First-principles data

At the DFT-r2SCAN level, trigonal NaNb3N4 (P-3m1, #164) shows a mass density of 6.60 g/cm^3, an energy above the convex hull of competing phases of 119 meV atom⁻¹, an E_coh per atom of 5.99 eV/atom and a DOS at EF of 0.03 per eV per atom. According to r2SCAN+U+rVV10, trigonal Hg2NiF6 (P-3, #147) has a net spin moment of 0.0 μ_B/atom. At the DFT-r2SCAN level, tetragonal Sc3AsS3 (P41, #76) (elements: metals) (remark: another defect is cheaper) shows a ΔE for the lowest-energy site swap of two unlike atoms of 4.16 eV. According to HSE06, as a correction to r2SCAN+rVV10, tetragonal Mg3ZnTe4(110) surface (I-42m, #121) (against: water) has a HSE06 depth of the valence band maximum below the vacuum level of 6.19 eV and a HSE06 electron affinity of 3.21 eV. At the DFT-r2SCAN level, trigonal MgHf3N (P-3m1, #164) shows an enthalpy of formation of -0.8 eV/atom. According to DFT-r2SCAN, hexagonal Mn2FeN3 (P63/mmc, #194) has an incompressibility of 181 GPa. At the r2SCAN+rVV10 level, orthorhombic CsHf12Sb4Te4 (Cmmm, #65) shows an incompressibility of 50 GPa. According to DFT-r2SCAN, tetragonal Sr2YSc2O6 (I4/mmm, #139) has an incompressibility of 129 GPa.